Computed values

2-atom rhodium nucleus on α-cristobalite SiO2(101) bearing 4.9 single (non-geminal) silanols per nm², lowest form found, unreacted with the surface / r2SCAN+rVV10 (remark: this method missed its lab check; may include a change of the surface itself; rests on an intact structure that is metastable against reacting with the surface) / binding energy per atom against isolated adatoms (positive if bound): 0.66 eV / energy to detach one atom as an isolated adatom: 1.32 eV
interstitial H in amorphous InGaZnO4 (cooling rate of 3 × 10¹² K/s), Fermi level at the conduction band minimum, against ½H2 / HSE06 (remark: a learned potential made the glass; the activation energy is too high, to judge by measurements) / standard deviation over samples of the lowest formation energy plus long-range migration barrier (charge +1): 0.07 eV
diamond cubic Si (space group Fd-3m, cubic), O-Pt pair (O_i–Pt_Si), charge +1, spin 1/2, about Cs symmetry, nucleus: Si with 4 Si at 2.35 to 2.37 Å, 5.89 Å from the atom with the most spin, mean of 2 alike / HSE06 (remark: probably depends on the cell's size) / net spin on the atom (in its Voronoi cell): 0.012 electrons / net s spin on the atom (in its PAW sphere): 0.001 electrons / net p spin on the atom (in its PAW sphere): 0.005 electrons
Mo (space group Im-3m, cubic), interstitial N (N_i), most stable site, N next to 6 Mo, N taken from NH3 with release of H2 / r2SCAN+rVV10 on rescaled r2SCAN geometries (remark: the same calculation in r2SCAN missed its lab check on heats of solution) / solution energy (without zero-point energy): 1.47 eV / solution energy (with zero-point energy from r2SCAN): 1.05 eV
amorphous HfO2 with 6.7×10¹⁴ OH/cm², reaction O-H* + Hf(MeCp)2Me2 → O-Hf(MeCp)Me2* + MeCpH (Hf(MeCp)2Me2 = dimethylbis(methylcyclopentadienyl)hafnium), 1.19 nm² cell, gas at 10 Pa / transition-state theory on r2SCAN+rVV10 (remark: this method missed its lab check on sticking probabilities; a lower path may exist; crowded by its periodic images; one patch of a glass that a learned potential made; with estimated vibrations) / log10 of the net rate per site in s⁻¹, ignoring competing reactions (150 °C): -3.8 / log10 of the net rate per site in s⁻¹, ignoring competing reactions (250 °C): -2.3 / log10 of the net rate per site in s⁻¹, ignoring competing reactions (350 °C): -2.4 / log10 of the net rate per site in s⁻¹, ignoring competing reactions (450 °C): -2.4
Ru(0001) surface with a monolayer of hydrogen adsorbed at fcc hollow sites, I atom (in I3Si; bonded to Si; one of 3 alike) of reacted SiI4 (split into I3Si (on Ru) and I (on Ru)), coverage 0.99 per nm² / RPBE ΔSCF on r2SCAN+rVV10 geometries (remark: its lab check passed, but had no case like this; other products may be lower) / core-level I 3d5/2 binding energy (from the Fermi level, calibrated to one measured line): 619.26 eV